Simulation summary

At the N12 level, the (110) surface plane of Au1 Cu2 (I4/mmm, #139) (8.6 Å film) shows a work function of 4.53 eV.

According to HISS, the (100) surface plane of Ge2 Y3 (P4/mbm, #127) (3.8 Å film) has a work function of 3.18 eV.

According to r2SCAN+rVV10, the (110) surface plane of Au1 In2 Pd1 (Fm3̄m, #225) (4.7 Å film) has a work function of 4.50 eV.

At the HSE06 level, a thin (100)-oriented layer of Al2 Ir2 La1 (about 8 Å thick (on the ordered crystal's own axes), with In for the outermost Al) shows a work function of 3.85 eV.

At the r2SCAN+SOC level, an ultrathin sheet of Mo1 Nb1 S2 Se2 (remark: doubtful) shows a work function of 5.70 eV.

According to HSE06, the (110) surface plane of Ca1 La4 Y1 (P4/mmm, #123) (10.4 Å film) has a work function of 2.74 eV.

At the r²SCAN level, the (110) surface plane of Au1 La2 Rh2 (Cmmm, #65) (11.4 Å film) shows a work function of 2.56 eV.

According to HSE06, the (101̄0) surface plane of Ni2 Si6 Ti1 (P3̄m1, #164) (9.6 Å film) has a work function of 4.93 eV.